{"formula": "CuSn3O4", "sg": "P4mm", "xc": "N12", "remark": "doubtful: it includes the strain energy of another functional's geometry", "energy of formation [eV per atom]": -1.1}
{"formula": "ScGeSbSe4", "sg": "R3m", "xc": "SCAN", "remark": "doubtful: it includes the strain energy of another functional's geometry", "energy of formation [eV per atom]": -0.8}
{"formula": "Y2CuGe6", "sg": "Amm2", "xc": "SevenNet-l3i5 (machine-learned potential)", "energy of formation [eV per atom]": -0.4}
{"formula": "W2TiSe4Te2", "sg": "P3m1", "xc": "rVV10", "energy of formation [eV per atom]": -0.4}
{"formula": "Cu3AgIn5", "sg": "I-4m2", "xc": "WC", "remark": "doubtful: it includes the strain energy of another functional's geometry", "energy of formation [eV per atom]": 0.0}
{"formula": "Ti7Ge4", "sg": "R-3m", "xc": "MACE-MPA-0 (machine-learned potential)", "energy of formation [eV per atom]": -0.5}
{"formula": "Pb3HgSe4", "sg": "P1", "xc": "MS-PBEl", "remark": "doubtful: it includes the strain energy of another functional's geometry", "energy of formation [eV per atom]": -0.4}
{"formula": "Cu3VS3Te", "sg": "R3m", "xc": "DFT (r2SCAN)", "energy of formation [eV per atom]": -0.6}
{"formula": "Mn3Mg3Se2Te4", "sg": "Cm", "xc": "DFT-PBEsol", "energy of formation [eV per atom]": -0.5}
{"formula": "Ag2CuAl", "sg": "P4/mmm", "xc": "WC", "energy of formation [eV per atom]": -0.1}
{"formula": "Y6Co4AgAu", "sg": "I4/mmm", "xc": "DFT-PBEsol", "energy of formation [eV per atom]": -0.3}
{"formula": "Ni3Au2Ga", "sg": "Cmmm", "xc": "PET-OMat-S (machine-learned potential)", "energy of formation [eV per atom]": -0.1}
{"formula": "NaBe2Zn2P3", "sg": "R-3m", "case": "R-3m atomic arrangement with 100% mixed pairs", "xc": "DFT-PBEsol", "energy of formation [eV per atom]": -0.2}
{"formula": "Ge2SeTe", "sg": "P2_1/m", "xc": "rSCAN", "remark": "doubtful: it includes the strain energy of another functional's geometry", "energy of formation [eV per atom]": -0.1}
{"formula": "ZrNb2Si3Ge3", "sg": "C2", "xc": "r2SCAN+SOC", "energy of formation [eV per atom]": -0.4}
{"formula": "AgCd2GaTe4", "sg": "Pm", "xc": "DFT-PBEsol", "energy of formation [eV per atom]": -0.3}
{"formula": "Sr4In2C", "sg": "I4_1/amd", "xc": "SevenNet-l3i5 (machine-learned potential)", "energy of formation [eV per atom]": -0.1}
{"formula": "TaSn3Se8", "sg": "P3m1", "xc": "rev-vdW-DF2", "energy of formation [eV per atom]": -0.4}
{"formula": "La3In4Ge2", "sg": "C2/m", "xc": "DFT-PBEsol", "energy of formation [eV per atom]": -0.6}
{"formula": "HfSiC2", "sg": "Pmm2", "xc": "DFT (r2SCAN)", "energy of formation [eV per atom]": 0.4}
{"formula": "HfSi", "sg": "P6_3/mmc", "xc": "hybrid DFT (HSE06)", "remark": "doubtful: it includes the strain energy of another functional's geometry", "energy of formation [eV per atom]": -0.2, "experimental value": "HfSi (Pnma): formation enthalpy = -142 kJ/mol, or -0.737 eV/atom (298 K)"}
{"formula": "In3Sb2Te", "sg": "P6_3/mmc", "xc": "PET-MAD-S 1.6 (machine-learned potential)", "energy of formation [eV per atom]": -0.2}
{"formula": "PbGeBr4", "sg": "C2/m", "xc": "hybrid DFT (HSE06)", "remark": "doubtful: it includes the strain energy of another functional's geometry", "energy of formation [eV per atom]": -0.8}
{"formula": "Ag2Te2Se", "sg": "C2/m", "xc": "BEEF-vdW", "energy of formation [eV per atom]": 0.0}